DFT results

Calculations on CaCdC2O6 (R-3, No. 148) with HSE06@PBE yield a calculated largest gap near EF of 5.516 eV and a calculated occupied-unoccupied gap of 5.516 eV. With PBE+D3, we obtain for a silver-for-silicon substitution in silicon(IV) oxide (SiO2) (I4_1/amd, No. 141) (1 in every 10 substituted) a calculated largest gap near EF of 3.959 eV and a calculated occupied-unoccupied gap of 0.479 eV. As measured, undoped SiO2 (phase not stated) has a band gap of 9.0 eV (indirect). Calculations on a bismuth-for-sulfur substitution in W2SSe3 (P3m1, No. 156) (1 in every 4 substituted) with PBE+D3(BJ) (remark: doubtful: the moment doesn't fit the electron count, so bands are partly filled on this k-mesh) yield a calculated largest gap near EF of 0.711 eV and a calculated occupied-unoccupied gap of 0.000 eV. Calculations on a boron-for-silicon substitution (site 2 of 3) in GeSi5 (I-4m2, No. 119) (1 in every 25 substituted) with DFT (PBEsol) yield a calculated largest gap near EF of 0.364 eV and a calculated occupied-unoccupied gap of 0.000 eV.